{"compound": "Li₄Tl₂Al₂SeS₇", "space_group": "P1", "method": "SevenNet-0 (machine-learned potential)", "energy of mixing from Li2TlAlSe4 and Li2TlAlS4 in the I-4 structure [meV/atom]": 0.012}